Calculated properties

| Compound | Space group | System | Functional | Remark | Result |
|---|---|---|---|---|---|
| Cu4Zn4Al | I4/mmm | (100) surface, 7.8 Å film | HSE06 | - | calculated band gap 0.00 eV |
| CuAgB<sub>2</sub>Se<sub>4</sub> | I-4, #82 | - | r²SCAN | - | bulk elastic modulus 88 GPa |
| YFe<sub>2</sub>SiP | I4mm, #107 | nickel at the iron position, 1 in every 10 substituted | MGGAC | - | density of electronic states g(E) within roughly 0.4 eV on either side of the Fermi level 0.491 states/eV per atom |
| ScAuZnIn | F-43m, #216 | mercury at the zinc position, 1 in every 8 substituted | r²SCAN | - | a 6.693 angstrom; mean dopant–neighbour distance over the 8 closest atoms 2.944 angstrom; volume change per atom 1.221 % |
| Ca<sub>2</sub>Au<sub>3</sub>Zn<sub>6</sub> | P31m, #157 | neutral missing zinc atom (7-fold site), 33-atom simulation cell | r²SCAN | - | mean outward displacement of first-shell atoms from the defect site 0.000 angstrom; max. displacement of host atoms 0.055 angstrom |
| Rh<sub>2</sub>PdSn | I4/mmm, #139 | neutral missing rhodium atom, 32-atom simulation cell | vdW-DF-cx | - | density of electronic states g(E) within roughly 0.4 eV on either side of the Fermi level 1.067 states/eV per atom |
| TiNbFe<sub>4</sub> | F-43m, #216 | neutral iron-on-titanium antisite defect, 24-atom simulation cell | r²SCAN | doubtful | mean outward displacement of first-shell atoms from the defect site -0.020 angstrom; max. displacement of host atoms 0.078 angstrom |
| TiWPt<sub>2</sub>Al<sub>4</sub> | Pmm2, #25 | neutral platinum-on-aluminum antisite defect (site 4 of 4), 32-site supercell, all Δμ = 0 relative to the elemental phases | LDA | doubtful: it includes the strain energy of another functional's geometry | E<sub>f</sub> 0.49 eV |